Calculated properties

* gas-phase ion-pair formation e⁻ + SiH3(CH2tBu) → SiH3⁻ + CH2tBu⁺ (rearranged) + e⁻: B2GP-PLYP-D3(BJ)//ωB97X-D3(BJ) (remark: not checked against measurements) thermochemical threshold energy at 0 K 8.77 eV